Calculated properties

We ran r²SCAN on HfSn$_{4}$Ti$_{6}$ (P6$_{3}$/mmc, no. 194) and found that its E$_{form}$ is -0.31 eV per atom. We ran HSE on Al$_{2}$S$_{8}$Zn$_{5}$ (C2, no. 5) and found that its theoretical direct gap E$_{g}$^dir is 3.64 eV. We ran r²SCAN on Sr8Pd23MoO32 (I-4m2) and found that its modulus of rigidity is 69 GPa and its E-modulus is 183 GPa. When Co$_{2}$Hf$_{3}$Si$_{3}$ (Cmcm, no. 63) is calculated with r²SCAN, the modulus of rigidity is 112 GPa and the E-modulus is 279 GPa. We ran r²SCAN on MgNb$_{2}$Ru$_{3}$ (10$\bar{1}$2) (P$\bar{3}$m1, no. 164) and found that its workfunction is 4.52 eV. When Mg3Ag4 (R-3) is calculated with r²SCAN, the ρ$_{calc}$ is 6.70 g/cm^3, the E$_{compound}$ − E$_{competing}$ phases is 12 meV/atom, the E$_{coh}$ is 2.55 eV per atom and the total DOS at the Fermi energy is 0.26 per eV per atom. When B2 CuPd (Pm$\bar{3}$m, no. 221) is calculated with r²SCAN, the ρ$_{calc}$ is 10.67 g/cm^3, the E$_{compound}$ − E$_{competing}$ phases is -15 meV/atom, the E$_{coh}$ is 4.12 eV per atom and the total DOS at the Fermi energy is 0.55 per eV per atom. We ran r²SCAN on IrLi$_{17}$O$_{36}$Ta$_{18}$ (P$\bar{3}$m1, no. 164) and found that its bulk elastic modulus is 171 GPa. When FHf$_{8}$N$_{23}$Y$_{16}$ (Immm, no. 71) (no spin) is calculated with r²SCAN, the ρ$_{calc}$ is 8.21 g/cm^3, the E$_{coh}$ is 6.72 eV per atom and the total DOS at the Fermi energy is 0.209 per eV per atom. When 2H-BaNiO3 (P63/mmc) is calculated with r2SCAN+U+rVV10, the magnetization M is 0.00 μB/atom. We ran r²SCAN on Al$_{2}$GeZr (I4/mmm, no. 139) and found that its modulus of rigidity is 72 GPa and its E-modulus is 178 GPa. We ran HSE06+D3 on schmitterite (uranyl tellurite) and found that its magnetization M is 0.00 μB/atom.